tetragonal RbKHgO2 (I4mm), [001] axis strained uniaxially by +1.2% / DFT (PBE) / calculated band gap: 2.00 eV
monoclinic Zn2SnGeO6 (C2/m) / r2SCAN meta-GGA / calculated band gap: 2.12 eV
orthorhombic HfNb3O8 (Cmmm), [100] axis strained uniaxially by +0.8% / DFT (PBEsol) / calculated band gap: 0.00 eV
hexagonal ReB2 (P6_3/mmc) / r2SCAN+rVV10 / calculated band gap: 0.00 eV